PBEsol predicts that Al3InZn2O8 (space group R-3m) (pressurized to 8 GPa) has an orientationally averaged effective hole mass (harmonic average) of 1.746 m_0.